{"compound": "La3ZnN", "space_group": "Pm-3m", "method": "r²SCAN+rVV10", "La–N nearest-neighbor distance [angstrom]": 2.53, "La–Zn nearest-neighbor distance [angstrom]": 3.58}
{"compound": "tetragonal YAg8", "space_group": "#139", "method": "DFT (r2SCAN)", "smallest silver–silver separation d_min [angstrom]": 2.84, "Y–Ag nearest-neighbor distance [angstrom]": 2.98}
{"compound": "triclinic Rb2SnTeSe2", "space_group": "#2", "method": "r²SCAN+rVV10", "Sn–Se nearest-neighbor distance [angstrom]": 2.47, "Sn–Te nearest-neighbor distance [angstrom]": 2.69, "Rb–Se nearest-neighbor distance [angstrom]": 3.34}
{"compound": "orthorhombic Ba3ZrAs3", "space_group": "#64", "method": "r²SCAN+rVV10", "Zr–As nearest-neighbor distance [angstrom]": 2.62, "Ba–As nearest-neighbor distance [angstrom]": 3.25}